wurtzite AlN with Li on 4.17% of the cation sites and V on 4.17% of the cation sites, stress-free, one quasi-random Al44Li2V2N48 cell by r2SCAN+rVV10 → average AIM (Bader) charge of Al 2.50 e, average AIM (Bader) charge of Li 0.87 e, average AIM (Bader) charge of V 2.02 e, average AIM (Bader) charge of N -2.41 e